{"formula": "silicon carbide", "sg": "P63mc, no. 186", "case": "B_Si at the C-core 90° Shockley partial in the basal plane, 4H polytype, Burgers vector 1/3⟨1-100⟩, line along ⟨11-20⟩, glide plane (0001), core structure: glide set, with the double-period reconstruction, one defect per 12.3 Å of line", "xc": "r²SCAN", "nearest-neighbor distance of B in bulk, q = -1 [Å]": 1.76, "Löwdin partial charge of B in the bulk for the -1 charge state [e]": 0.10}